We ran RPBE//rev-vdW-DF2 on the CH3CH/Ru(10-11) adsorption system (remark: the same calculation in rev-vdW-DF2 missed its lab check; some starts fell apart, so it may be short-lived) and found that its formation energy relative to CH4(g) and H2(g) is 1.46 eV.
We ran RPBE//rev-vdW-DF2 on AlCl2 adsorbed on Ir(111) (remark: the same calculation in rev-vdW-DF2 missed its lab check) and found that its formation energy w.r.t. Al(s) + HCl(g) + H2(g) is -3.31 eV.
We ran HISS on interstitial F in amorphous InGaZnO4 (at a site where it rests at charge -1 as a fluoride ion, with F bonded to Zn at 2.08 Å, In at 2.20 Å, Zn at 2.39 Å, Zn at 2.50 Å, Fermi level at the conduction band minimum, against ½F2) (remark: a learned potential made the glass; not checked against measurements; one site in one model) and found that its defect formation energy, q = -1 is -3.78 eV.
When TiHI3 adsorbed on Al-terminated γ-TiAl(110) is calculated with r2SCAN+rVV10//rev-vdW-DF2 (remark: the same calculation in rev-vdW-DF2 missed its lab check; the slab's lower magnetic state isn't used), the formation energy w.r.t. Ti(s) + HI(g) + H2(g) is -6.37 eV.
We ran r2SCAN+rVV10//rev-vdW-DF2 on adsorbed NH2 on Rh(111) (cyclopentadienyl precoverage 1.9 nm⁻²) (A = 1.57 nm²) (remark: the same calculation in rev-vdW-DF2 missed its lab check on clean surfaces; the slab's lower magnetic state isn't used) and found that its formation energy relative to NH3(g) and H2(g) is -0.40 eV.
We ran HSE06 on an O vacancy near the interface of amorphous SiO2 on amorphous InGaZnO4 (1.5 Å into the amorphous SiO2 from interface 2, at a site bonded to 2 Si, Fermi level at the VBM of amorphous InGaZnO4, against O2 molecules) (remark: one site in one model; includes a wider rearrangement of the stack; not converged with the cell's size; not checked against measurements) and found that its formation energy (q = +2) is -3.06 eV.
We ran optB88-vdW//rev-vdW-DF2 on atomic O adsorbed on Mo(110) precovered with 1.1 PhEt per nm² (1.75 nm² cell, PhEt: ethylbenzene) (remark: the same calculation in rev-vdW-DF2 missed its lab check on clean surfaces) and found that its formation energy relative to H2O(g) and H2(g) is -1.94 eV.
We ran RPBE//rev-vdW-DF2 on Ti(cyclo[CCHCHCHCHCH])(C6H6) adsorbed on Si-terminated C49-TiSi2(021) (axes a < c < b) (remark: the same calculation in rev-vdW-DF2 missed its lab check) and found that its formation energy w.r.t. Ti(s) + CH4(g) + H2(g) is 14.12 eV.
We ran rev-vdW-DF2 on BC adsorbed on Si-terminated IrSi(011) (axes b < a < c) (remark: this method missed its lab check; the surface itself rearranges) and found that its ΔE_f (vs. BH3(g), CH4(g), H2(g)) is 1.78 eV.
We ran HSE06 on an O vacancy near the interface of amorphous HfO2 on amorphous In2O3 (0.7 Å into the amorphous HfO2 from interface 2, at a site bonded to 2 Hf + 2 In, Fermi level at the VBM of amorphous In2O3, against O2 molecules) (remark: one site in one model; a nearby site is lower; a lower state of another sort isn't counted; not converged with the cell's size; a lower structure may be missing; not checked against measurements) and found that its formation energy (q = +2) is -1.69 eV.
We ran r2SCAN+rVV10//rev-vdW-DF2 on Ti(HI)N* on N/Ti-terminated TiN(100) (remark: the same calculation in rev-vdW-DF2 missed its lab check) and found that its formation energy referenced to solid Ti and gas-phase HI, NH3 and H2 is 0.22 eV.